We ran mBEEF on SnMoPtSe₆ in Cm, #8 and found that its density of states N(E) averaged over approximately E_F ± 0.4 eV is 0.421 states/eV per atom.